Computed values

When an O atom (bonded to 2 Ga and 1 Zn; to 1 In, 1 Ga and 1 Zn without the defect; 1.69 Å from the defect) at an O vacancy (charge +2; the missing O was bonded to 1 Ga and 3 Zn; nearest metals Zn at 2.1 Å, Zn at 2.1 Å, Ga at 2.1 Å, Zn at 2.3 Å and Ga at 3.1 Å) in amorphous InGaZnO4 is calculated with r2SCAN (remark: not checked against measurements; a learned potential made the glass; without the cell's charged background, about 0.2 eV higher per unit of positive charge; with the core hole its sign may differ), the initial-state O 1s core-level shift (CLS) from the mean O binding energy in the defect-free film is 0.63 eV and the O 1s binding energy shift without final-state effects, relative to the same atom in the absence of the defect is 0.69 eV.